Simulation summary

## (111)-oriented Ge with H surface termination, gain peak (mostly the symmetric As-H stretch of AsH2 bonded to Ge) in the infrared difference spectrum (after less before, reacting groups only, field normal to the surface, 20 cm-1 line width) of the step AsH3(g) + H* → AsH2* + H2(g) (at a surface Ge atom), supercell cross-section 1.2 nm²
r2SCAN+rVV10 results
remark: not checked against measurements; this method's intensities are noisy on Si and Ge, and weak ones by twofold or more; the product may have lower forms
IR band strength gained per cell, quoted for a single line with the same peak height: 2.6 km/mol

## H–Si(100)(2×1) with one Si–H bond per dimer atom, gain peak (mostly the Si-H stretch of SiH bonded to Ru and three Si) in the infrared difference spectrum (after less before, reacting groups only, field normal to the surface, 20 cm-1 line width) of the step Si-H* + RuCp2 → Si-Ru(C5H5)* + CpH, supercell cross-section 1.2 nm²
r2SCAN+rVV10 results
remark: not checked against measurements; this method's intensities are noisy on Si and Ge, and weak ones by twofold or more; the product may have lower forms
IR band strength gained per cell, quoted for a single line with the same peak height: 13 km/mol

## (0001)-oriented α-Al2O3 with a hydroxylated surface (15.3 bridging OH sites/nm²), gain peak (mostly the antisymmetric deformation of CH3 bonded to Si; the higher in wavenumber of 2 such) in the infrared difference spectrum (after less before, reacting groups only, field normal to the surface, 20 cm-1 line width) of the step O-H* + SiMe3Cl → O-SiMe3* + HCl, supercell cross-section 1.4 nm²
r2SCAN+rVV10 results
remark: not checked against measurements; the product may have lower forms
IR band strength gained per cell, quoted for a single line with the same peak height: 7.5 km/mol

## β-Si3N4(0001) functionalized with NH2 at 6.0/nm² and NH at 6.0/nm², gain peak (mostly the C-O stretch of CO bonded to Mo; the higher in wavenumber of 2 such) in the infrared difference spectrum (after less before, reacting groups only, field normal to the surface, 20 cm-1 line width) of the step Mo(CO)6 → Mo(CO)5* + CO, supercell cross-section 1.5 nm²
r2SCAN+rVV10 results
remark: not checked against measurements; the product may have lower forms
IR band strength gained per cell, quoted for a single line with the same peak height: 100 km/mol

## SiO2 (amorphous, surface OH: 4.1 nm⁻²), gain peak (mostly the O-H stretch of weakly hydrogen-bonded OH bonded to Si) in the infrared difference spectrum (after less before, reacting groups only, field normal to the surface, 20 cm-1 line width) of the step O-H* + SiH2I2 → O-SiH2I* + HI, supercell cross-section 1.5 nm²
r2SCAN+rVV10 results
remark: not checked against measurements; one small patch, and a learned potential made the glass; the product may have lower forms
IR band strength gained per cell, quoted for a single line with the same peak height: 10 km/mol

## hydroxylated (-111) surface of monoclinic HfO2 with 2.3 terminal OH/nm² and 2.3 bridging OH/nm², gain peak (mostly the bend of OH bonded to two Hf) in the infrared difference spectrum (after less before, reacting groups only, field normal to the surface, 20 cm-1 line width) of the step O-H* + O-HfCl3* → (O)2HfCl2* + HCl (earlier: HfCl4 binds at O-H and loses Cl as HCl), supercell cross-section 1.3 nm²
r2SCAN+rVV10 results
remark: not checked against measurements; the product may have lower forms
IR band strength gained per cell, quoted for a single line with the same peak height: 1.2 km/mol

## hydroxylated wurtzite ZnO(0001), with 5.6 bridging OH per nm², gain peak (mostly the symmetric C-H stretch of CH3 bonded to Si) in the infrared difference spectrum (after less before, reacting groups only, field normal to the surface, 20 cm-1 line width) of the step O-H* + SiMe3(NMe2) → O-SiMe3* + HNMe2, 1.1 nm² cell
r2SCAN+rVV10 results
remark: not checked against measurements; the slab has an unscreened polarization field; the product may have lower forms
IR band strength gained per cell, quoted for a single line with the same peak height: 3.3 km/mol